First-principles data

Task: estimate the LAK on r2SCAN geometries result for an O atom (bonded to 1 In, 2 Ga and 1 Zn; 3.46 Å from the defect) at interstitial H (charge -1; as H on metal; nearest metals Ga at 1.6 Å, Zn at 1.7 Å, In at 3.3 Å, Ga at 3.4 Å and In at 3.4 Å) in amorphous InGaZnO4 of low density (5.24 g/cm³) (remark: such values missed their lab check; a learned potential made the glass; usually not the lowest form at this charge).
Answer: quadrupole coupling C_Q of ¹⁷O -2.66 MHz